Computed values

bilayer Pd5AlI2 / r2SCAN+rVV10 / separation energy per unit area: 0.391 J m⁻² / shear stiffness: 29.5 GPa/nm / vertical separation Δz from the lower layer's top atom to the upper layer's bottom atom: 2.708 angstrom
K2S (111) (Fm-3m) on a CaSnF6 (01-12) (R-3) substrate / r2SCAN+rVV10 with HSE06 band edges / VBM of K2S relative to CaSnF6: 7.34 eV / CBM of K2S relative to CaSnF6: 2.72 eV
Pb3Al gate on a-HfO2 / r2SCAN meta-GGA (remark: a learned potential made the glass; this method failed a lab check: effective work function on HfO₂) / effective metal work function: 3.748 eV
P-3m1 Ti2O(01-11) on Pnnm RuAs2(010) / r2SCAN+rVV10 (remark: this method failed a lab check: work of separation) / work of separation per unit area: 2.55 J m⁻²
Al in place of Ge at the interface of GeO2 on Ge(001), 0.78×10¹⁴ per cm² / r2SCAN meta-GGA (remark: a nearly equal site gives another shift; includes band bending; an idealized interface; this method failed its lab check) / ΔV_dopant (electron energy, GeO2 − Ge): 1.05 eV
Y2BiO2 (101) (I4/mmm) contact to Cs2ZrCl6 (100) (Fm-3m) / r2SCAN+rVV10 with HSE06 band edges (remark: this method failed a lab check: a barrier's change between two metals on one substrate) / Schottky barrier Φ_n: 0.34 eV / Schottky barrier Φ_p: 4.58 eV
ZrOs/AlP (001) / r2SCAN meta-GGA / γ_int: 0.78 J m⁻²
Cu2ZnGeS4 (001) (I-42m) grown on ZnGeN2 (010) (Pna21) / r2SCAN+rVV10 / work of separation per unit area: 1.30 J m⁻² / smallest cross-interface atomic separation: 1.90 angstrom / interface dipole (ID): -0.80 eV